Simulation summary

HfC (Fm-3m), La migration by the vacancy mechanism, on Hf's site, paired with a vacancy of Hf
functional: optB86b-vdW on r2SCAN geometries
remark: the same calculation in r2SCAN missed its lab check; an upper bound; a lower path may be missing
Ea for diffusion at constant cv: 2.37 eV

Nb1 Si2 (P6_222, hexagonal), vacancy-mediated Rh diffusion, occupying the Si lattice site, associated with a missing Si atom
functional: optB86b-vdW on r2SCAN geometries
remark: the same calculation in r2SCAN missed its lab check
Ea for diffusion at constant cv: 0.45 eV